compound  symmetry  case  theory  long-wavelength refractive index (HSE06-IPA)  static birefringence Δn (HSE06, IPA)  lab value
zinc-blende GaSb  F-43m  wavelength: 589  HSE06 with independent particles, at long wavelengths  3.46  0.000  refractive index = 3.9
USb2O6  C2/m  wavelength: 589  HSE06 with independent particles, at long wavelengths  2.15  0.118  -
HgCd2Se2S  Cmc21  wavelength: 589  HSE06 with independent particles, at long wavelengths  2.48  0.016  -
RuSi15C16  Cm  wavelength: 450  HSE06 with independent particles, at long wavelengths  2.66  0.021  -
Zr3GeO8  I-42m  wavelength: 589  HSE06 with independent particles, at long wavelengths  2.05  0.062  -